Within HSE06, Ag3Al2Cd3 (space group P-62m, No. 189) is found to have a calculated bandgap of 0.0 eV.
TiMoGe2 (space group Imm2) was studied in HSE06, where its calculated bandgap equals 0.0 eV.
Within DSH, orthorhombic ZnSiN2 (space group Pna21) (remark: doubtful: differences from other cells or methods may come from unequal k-meshes, smearings or other settings) is found to have a calculated bandgap of 5.6 eV.
Within HSE06, YSeF (space group P-6m2) is found to have a calculated bandgap of 2.3 eV.
rhombohedral InSe (-3% [1-100] uniaxial strain, lateral dimensions fixed) was studied in HSE06+D3, where its calculated bandgap equals 1.5 eV. When unstrained InSe (γ, R3m) is measured, the band gap is 1.25 eV (single crystal, 298 K, PL peak energy, exfoliated multilayer flake about 20 nm thick, photoluminescence).
Within r2SCANh, BaCu2Te2 (space group I4/mmm) is found to have a calculated bandgap of 0.9 eV.
Within HSE06, Ba2O6PbSn (space group Fm-3m, No. 225) is found to have a calculated bandgap of 1.0 eV.
Within HSE06, CuIrSiS4 (space group Imma) (on the lattice of CuIrGeS4) is found to have a calculated bandgap of 2.1 eV.
Within HSE06, CNNbZr2 (space group C2, No. 5) is found to have a calculated bandgap of 0.0 eV.
Within HSE06, As4Cs3H4Rb (space group P1, No. 1) (at 3 gigapascals) is found to have a calculated bandgap of 1.1 eV.
HfO3Sr (space group R-3c, No. 167) was studied in HSE06, where its calculated bandgap equals 5.8 eV. Experimentally, HfO3Sr (cubic perovskite, Pm-3m) has a band gap of 6.1 eV.
Within DSH, O1-NiO2 ([1-100]–[0001] shear strain: +1.2%) is found to have a calculated bandgap of 3.2 eV.
Within r2SCAN0, Mg3O4V (space group P2/c, No. 13) (-1.2% biaxial strain parallel to (100)) is found to have a calculated bandgap of 4.9 eV.
YTiNi4Ga2 (space group P-6m2) was studied in HSE06, where its calculated bandgap equals 0.0 eV.
Within HSE12s, ZrTiCo2Si2 (space group Imma) is found to have a calculated bandgap of 0.0 eV.
CuHf3Ni2 (space group P4/mmm, No. 123) was studied in HSE06, where its calculated bandgap equals 0.0 eV.